H interstitial defect in the vicinity of the orthorhombic HfO2(100)/a-SiO2 interface (interface 1, 3.5 Å deep in orthorhombic HfO2, binds 1 O when in charge state +1 and 3 Hf when in charge state -1) was studied in r2SCAN meta-GGA (remark: one site in one model; a metastable level in HSE06; the H stays a proton, with its electrons on the stack's own atoms; the same calculation in HSE06 missed its lab check), where its transition level above valence band of orthorhombic HfO2 (+1/0) equals 4.58 eV and its transition level above valence band of orthorhombic HfO2 (0/-1) equals 1.68 eV.

loss of one H atom from adsorbed N(CH3)2 to the surface, forming CH3NCH2* and H*, on Al-terminated Ni2Al3(10-11) was studied in harmonic transition-state theory on r2SCAN+rVV10//rev-vdW-DF2 (remark: the same calculation in rev-vdW-DF2 missed its lab check on barriers; the barrier may be too low, as DFT didn't follow the whole path), where its log10 of the forward rate constant in s⁻¹ (200 °C) equals 2.7, its log10 of the forward rate constant in s⁻¹ (300 °C) equals 4.6, its log10 of the forward rate constant in s⁻¹ (400 °C) equals 6.0 and its log10 of the backward rate constant in s⁻¹ (300 °C, per site at unit coverages) equals 1.9.

Within r2SCAN+rVV10, aluminum-doped zinc blende ZnO, 4.17% of cation sites, with vacancy compensation on 2.08% of cation sites (cell and ions relaxed to zero stress, single Zn45Al2O48 SQS cell) (remark: not checked against measurements) is found to have an energy relative to the wurtzite phase of 18.4 meV per formula unit.

Within DD-r2SCAN, the (v_O–Ti_Ga) defect complex in β-Ga2O3 (6 O around the Ga site (mean 2.00 Å) and 4 Ga around the O site (mean 2.01 Å), M = 0 μ_B for charge +3, 1 μ_B for charge +2) (remark: one charge is never the lowest (negative U); the pair isn't bound at some charges; the host also self-traps holes; such barriers missed their lab check, and real ones can be far lower) is found to have a classical capture barrier from the configuration-coordinate curves (hole capture at charge +2) of 1.23 eV and a Marcus capture barrier (hole capture at charge +2) of 1.02 eV.

Within RPBE//r2SCAN+rVV10, the etch step (*Ge)3GeBr + H(g) → (*Ge)2GeHBr + *Ge• (H• breaking the Ge-Ge back bond) on Ge(111), with one Br on each top Ge atom (1.25 nm² cell) (remark: r2SCAN+rVV10 missed its lab check on barriers; a lower path may exist; for an etchant aimed at that atom, though a free one may go elsewhere; semilocal DFT tends to lower or remove radicals' barriers; the saddle may be that of another motion) is found to have an activation barrier (from the adsorbed state) of 0.39 eV, a transition-state energy (relative to the separated reactants) of 0.45 eV, a reverse barrier of 0.95 eV and an overall barrier (largest rise from any state to a later one) of 0.45 eV.

The band of the Si-H stretch of SiH bonded to three Si (4 modes per cell) beside the reacting site before the step GaCl3(g) → GaCl2* + Cl* (at two bonded surface atoms (bare Si and bare Si)) on Si(110) covered with hydrogen except at the reacting site (1.3 nm² per periodic cell) was studied in DFT (PBEsol) (remark: not checked against measurements; rough, from few k-points), where its infrared intensity (per cell, summed over both in-plane directions) equals 280 km/mol.

The reaction NH2(surface) + 1/2 F2(g) → F(surface) + 1/2 N2(g) + H2(g) on α-cristobalite SiO2(101) surface, reconstructed and NH2-decorated, after 1.2 NH2/nm² were exchanged for F (1.63 nm² slab cell) was studied in RPBE//r2SCAN+rVV10 (remark: not checked against measurements; the surface is metastable, as it has a lower form), where its mean reaction energy (from zero up to this coverage) equals -2.86 eV.

hexagonal TaSi2 [P6222] (C40 phase, pure shear stress on the (0001) plane in the [-12-10] direction) was studied in DFT (PBEsol) (remark: the same calculation in r2SCAN missed its lab check), where its ideal shear strength (first peak of the true stress) equals 20.9 GPa.

Cd on Ga's site next to F on N's site in wurtzite GaN [P63mc] (charge 0, spin 1/2, about C1 symmetry, nucleus: Ga with 4 N at 1.93 to 1.96 Å, 3.12 Å from the atom with the most spin) was studied in PBEsol on HSE06 geometries (remark: this charge is never the stable one), where its quadrupole coupling eQVzz/h of ⁶⁹Ga equals 2.73 MHz and its net spin on the atom (in its Voronoi cell) equals 0.011 electrons.

Within r2SCAN+rVV10 with HSE06 band edges, Sr on Ge's site in Ge4SeS3 [P-1] (an ordered alloy, on the 2i site with 3 S neighbours at a mean 2.44 Å, with the pure elements as reservoirs) (remark: not checked against measurements) is found to have a formation energy with Fermi level in mid gap of -3.98 eV and a most stable charge with Fermi level in mid gap of 0.00 e.

Within r2SCAN meta-GGA, an O atom (bonded to 3 In; 2.80 Å from the defect) at interstitial H (charge -1; as H on metal; nearest metals Zn at 1.7 Å, In at 1.9 Å, Zn at 2.9 Å, Zn at 3.3 Å and Zn at 3.4 Å) in amorphous In-Zn-O with In:Zn = 1:1 (remark: such values missed their lab check; a learned potential made the glass; usually not the lowest form at this charge; includes a lasting rearrangement of the glass) is found to have a quadrupole coupling C_Q of ¹⁷O of 5.48 MHz and a field-gradient asymmetry η of 0.43.

subsurface S_i below the stepped Mo(321) surface (1.8 × 10¹⁴ S atoms/cm², most stable position in the 2.15–4.3 Å depth range) was studied in rev-vdW-DF2 (remark: metastable, as a structure with a displaced host atom lies over 1 eV lower), where its largest displacement of a host atom equals 0.87 Å and its strain energy of the host lattice equals 3.72 eV.